Calculated properties

cubic AuSiAs (space group F-43m) | PBEsol | bulk modulus K 109 GPa
hexagonal TaWAs<sub>2</sub>Cl<sub>2</sub> (space group P-6m2) | PBE+D3(BJ) | bulk modulus K 59 GPa
cubic LiMgPdSn (space group F-43m) | PBE | bulk modulus K 75 GPa
cubic ordered Zn<sub>0.25</sub>Hg<sub>0.75</sub>Se (space group P-43m) | Stillinger-Weber (force field) | bulk modulus K 55 GPa
Ag3Ni (space group Pm-3m) | SevenNet-0 (machine-learned potential) | bulk modulus K 90 GPa
hcp iron | PET-MAD-S 1.6 (machine-learned potential) | bulk modulus K 268 GPa [measured: Fe (Im-3m): bulk modulus = 169.8 GPa (293 K, soft iron)]
tetragonal Y<sub>3</sub>InN<sub>4</sub> (space group I4/mmm) | r²SCAN | bulk modulus K 168 GPa
trigonal ZrTiTaN<sub>3</sub> (space group P3m1) | PET-OMat-S (machine-learned potential) | bulk modulus K 276 GPa
Ba2AlSbO6 (space group P4/mmm) | MACE-MPA-0 (machine-learned potential) | bulk modulus K 133 GPa
cubic LiCa<sub>2</sub>Ga (space group Fm-3m) | r²SCAN | bulk modulus K 31 GPa
rhombohedral CsBiF<sub>4</sub> (space group R-3m) | SevenNet-l3i5 (machine-learned potential) | bulk modulus K 44 GPa
MgHgSeTe (space group R3m) | SevenNet-0 (machine-learned potential) | bulk modulus K 38 GPa